When an ordered monolayer of the carboxylic acid C3H6O2 (R-COOH → RCOO* + ½ H2, R = ethyl) on bare TiN(100) surface (3.74 molecules per square nanometre, with 1 in the computational cell) is calculated with rev-vdW-DF2 (remark: not checked against measurements), the reaction energy per molecule (from the uncoated surface and the gas, negative if favourable) is -2.37 eV, the reaction energy per area (from the uncoated surface and the gas, negative if favourable) is -8.8 eV/nm² and the work function of the uncoated surface is 3.20 eV.

We ran rev-vdW-DF2 on an ordered monolayer of the alcohol C4H10O (R-OH → RO* + ½ H2, R = butyl) on bare (0001)-oriented cobalt surface (4.76 molecules per square nanometre, with 1 in the computational cell) (remark: not checked against measurements) and found that its reaction energy per molecule (from the uncoated surface and the gas, negative if favourable) is -1.00 eV, its reaction energy per area (from the uncoated surface and the gas, negative if favourable) is -4.8 eV/nm² and its work function of the uncoated surface is 5.23 eV.

When an ordered monolayer of the carboxylic acid C13H10O2 (R-COOH → RCOO* + ½ H2, R = biphenyl-4-yl) on bare (110)-oriented molybdenum surface (3.58 molecules per square nanometre, with 1 in the computational cell) is calculated with r2SCAN+rVV10 on rev-vdW-DF2 geometries (remark: not checked against measurements; a carboxylate has bent over, and binds through its carbon too), the reaction energy per molecule (from the uncoated surface and the gas, negative if favourable) is -3.10 eV.

We ran rev-vdW-DF2 on an ordered monolayer of the phosphonic acid C6H7O3P (R-PO(OH)2 → RPO3H* + ½ H2, R = phenyl) on bare (111)-oriented copper surface (4.55 molecules per square nanometre, with 2 in the computational cell) (remark: not checked against measurements) and found that its reaction energy per molecule (from the uncoated surface and the gas, negative if favourable) is -1.65 eV, its reaction energy per area (from the uncoated surface and the gas, negative if favourable) is -7.5 eV/nm² and its work function of the uncoated surface is 5.08 eV.

When an ordered monolayer of the thiol C12H26S (R-SH → RS* + H*, R = dodecyl, H* on a surface anion) on bare rutile TiO2(110) (3.49 molecules per square nanometre, with 2 in the computational cell) is calculated with BEEF-vdW on rev-vdW-DF2 geometries (remark: not checked against measurements; sensitive to the slab's thickness; protons moved, so the layer isn't quite the equation's product), the reaction energy per molecule (from the uncoated surface and the gas, negative if favourable) is -1.15 eV.

When an ordered monolayer of the thiol C6H6S (R-SH → RS* + ½ H2, R = phenyl) on bare (111)-oriented silver surface (3.97 molecules per square nanometre, with 2 in the computational cell) is calculated with BEEF-vdW on rev-vdW-DF2 geometries (remark: not checked against measurements; without the metal adatoms that real thiolates bind), the reaction energy per molecule (from the uncoated surface and the gas, negative if favourable) is -0.52 eV.

When an ordered monolayer of the thiol C11H24OS (R-SH → RS* + ½ H2, R = 11-hydroxyundecyl) on bare (0001)-oriented ruthenium surface (4.54 molecules per square nanometre, with 2 in the computational cell) is calculated with optB88-vdW on rev-vdW-DF2 geometries (remark: not checked against measurements), the reaction energy per molecule (from the uncoated surface and the gas, negative if favourable) is -3.41 eV.

We ran BEEF-vdW on rev-vdW-DF2 geometries on an ordered monolayer of the phosphonic acid C10H6F17O3P (R-PO(OH)2 → RPO3H* + H*, R = 1H,1H,2H,2H-perfluorodecyl, H* on a surface anion) on pristine m-HfO2(-111) (3.44 molecules per square nanometre, with 3 in the computational cell) (remark: not checked against measurements) and found that its reaction energy per molecule (from the uncoated surface and the gas, negative if favourable) is -3.31 eV.

When an ordered monolayer of the phosphonic acid C8H19O3P (R-PO(OH)2 → RPO3H* + H*, R = octyl, H* on a surface anion) on bare monoclinic WO3(001) (1.84 molecules per nm², 1 per cell) is calculated with BEEF-vdW on rev-vdW-DF2 geometries (remark: not checked against measurements; protons moved, so the layer isn't quite the equation's product), the reaction energy per molecule (from the uncoated surface and the gas, negative if favourable) is -1.99 eV.

We ran optB88-vdW on rev-vdW-DF2 geometries on an ordered monolayer of the phosphonic acid C4H11O3P (R-PO(OH)2 → RPO3H* + H*, R = butyl, H* on a surface anion) on bare α-Al2O3(0001) slab (3.41 molecules per square nanometre, with 2 in the computational cell) (remark: not checked against measurements; protons moved, so the layer isn't quite the equation's product; includes a rearrangement of the surface) and found that its reaction energy per molecule (from the uncoated surface and the gas, negative if favourable) is -4.11 eV.

We ran r2SCAN+rVV10 on rev-vdW-DF2 geometries on an ordered monolayer of the carboxylic acid C13H26O2 (R-COOH → RCOO* + ½ H2, R = dodecyl) on bare (110)-oriented tungsten surface (4.72 molecules per square nanometre, with 1 in the computational cell) (remark: not checked against measurements) and found that its reaction energy per molecule (from the uncoated surface and the gas, negative if favourable) is -3.23 eV and its work function of the uncoated surface is 5.02 eV.

We ran BEEF-vdW on rev-vdW-DF2 geometries on an ordered monolayer of the thiol C12H23F3S (R-SH → RS* + H*, R = 12,12,12-trifluorododecyl, H* on a surface anion) on bare Cu2O(111) surface (3.23 molecules per square nanometre, with 1 in the computational cell) (remark: not checked against measurements; a non-stoichiometric surface may be more stable; includes a rearrangement of the surface) and found that its reaction energy per molecule (from the uncoated surface and the gas, negative if favourable) is -2.45 eV.

We ran optB88-vdW on rev-vdW-DF2 geometries on an ordered monolayer of the silanetriol C8H20O3Si (O-H* + R-Si(OH)3 → O-Si(OH)2R* + H2O, R = octyl) on hydroxylated α-cristobalite SiO2(101) with 4.9 OH/nm² as single silanols (2.45 molecules per square nanometre, with 1 in the computational cell) (remark: not checked against measurements; the silanes aren't cross-linked) and found that its reaction energy per molecule (from the uncoated surface and the gas, negative if favourable) is -1.71 eV.

When an ordered monolayer of the alkene C13H26 (Si-H* + R-CH=CH2 → Si-CH2CH2R*, R = undecyl) on H:Si(100)-(2×1) with one Si–H bond per dimer atom (3.38 molecules per square nanometre, with 2 in the computational cell) is calculated with optB88-vdW on rev-vdW-DF2 geometries (remark: not checked against measurements), the reaction energy per molecule (from the uncoated surface and the gas, negative if favourable) is -2.66 eV.

We ran rev-vdW-DF2 on an ordered monolayer of the phosphonic acid C12H27O3P (R-PO(OH)2 → RPO3H* + ½ H2, R = dodecyl) on bare (110)-oriented tantalum surface (3.72 molecules per square nanometre, with 2 in the computational cell) (remark: not checked against measurements) and found that its reaction energy per molecule (from the uncoated surface and the gas, negative if favourable) is -3.78 eV, its reaction energy per area (from the uncoated surface and the gas, negative if favourable) is -14.1 eV/nm² and its work function of the uncoated surface is 4.97 eV.

When an ordered monolayer of the thiol C11H24S (R-SH → RS* + H*, R = undecyl, H* on a surface anion) on pristine m-ZrO2(-111) (4.51 molecules per square nanometre, with 2 in the computational cell) is calculated with r2SCAN+rVV10 on rev-vdW-DF2 geometries (remark: not checked against measurements; protons moved, so the layer isn't quite the equation's product), the reaction energy per molecule (from the uncoated surface and the gas, negative if favourable) is -2.10 eV.